DFT results

Compound; Space group; Case; Method; Result
La2AuCu2; P4/mbm; neutral interstitial Cu, 30-atom supercell; r2SCAN; density of states within about 0.4 eV of the Fermi level 0.705 states/eV per atom
TiWMoAl9; Fmm2; neutral Al vacancy (next to 8 Al, 1 Mo, 1 Ti and 2 W), 36-atom supercell; optB88-vdW; density of states within about 0.4 eV of the Fermi level 0.264 states/eV per atom
Co3PtNi3; P63/m; -; r²SCAN+rVV10; volume 11 Å³ per atom
La2Fe2CSi2; C2/m; -; OFR2; density of states within about 0.4 eV of the Fermi level 0.536 states/eV per atom